DFT results

crystal & symmetry & case & method & electronic band gap used (HSE06 hybrid functional, spin-orbit effects included) [eV] \\
\hline
K2Te3 (potassium tritelluride) & Pnma & - & r2SCAN's bands fitted to HSE06's (with spin-orbit coupling) & 1.22 \\
Ba3Sn2O7 & I4/mmm & - & r2SCAN's bands fitted to HSE06's (with spin-orbit coupling) & 3.53 \\
chalcopyrite CdSiAs2 & I-42d & - & r2SCAN's bands fitted to HSE06's (with spin-orbit coupling) & 1.64 \\
double perovskite lanthanum magnesium titanate & - & - & r2SCAN's bands fitted to HSE06's (with spin-orbit coupling) & 4.91 \\
KGe & I41/acd & - & r2SCAN's bands fitted to HSE06's (with spin-orbit coupling) & 1.48 \\
antiperovskite Mg3AsN & - & - & r2SCAN's bands fitted to HSE06's (with spin-orbit coupling) & 2.24 \\
zinc-blende AlAs & F-43m & - & r2SCAN's bands fitted to HSE06's (with spin-orbit coupling) & 1.99 \\
GaN (gallium nitride) & - & - & r2SCAN's bands fitted to HSE06's (with spin-orbit coupling) & 3.20 \\
monoclinic zinc diarsenide & - & - & r2SCAN's bands fitted to HSE06's (with spin-orbit coupling) & 0.93 \\
BeAl2SiN4 & Pc & temperature: 900, bands: hse06, carriers: holes, doping: 19 & r2SCAN's bands fitted to HSE06's (with spin-orbit coupling) & 6.42 \\
tetradymite-type Bi2Te2Se & - & temperature: 600, bands: hse06, carriers: electrons, doping: 19 & r2SCAN's bands fitted to HSE06's (with spin-orbit coupling) & 0.31 \\
Bi2OS2 & P4/nmm & - & r2SCAN's bands fitted to HSE06's (with spin-orbit coupling) & 0.58 \\
Ba3(CO3)Cl4 & Pnma & - & r2SCAN's bands fitted to HSE06's (with spin-orbit coupling) & 6.51 \\
AgMg2GaSe4 & I-42m & - & r2SCAN's bands fitted to HSE06's (with spin-orbit coupling) & 2.46 \\
ordered MgSe0.5S0.5 & Pna21 & temperature: 600, bands: hse06, carriers: electrons, doping: 19 & r2SCAN's bands fitted to HSE06's (with spin-orbit coupling) & 3.94 \\
Bi4Te5S & R-3m & temperature: 600, bands: hse06, carriers: holes, doping: 19 & r2SCAN's bands fitted to HSE06's (with spin-orbit coupling) & 0.18 \\